Simulation summary

the sodium lithium copper oxide NaLiCu2O2 in No. 71 was studied in DFT-r2SCAN (remark: doubtful: the cell and its end members may not have kept one structure), where its mixing enthalpy with respect to I4/mmm LiCuO and I4/mmm NaCuO equals 46.95 meV/atom.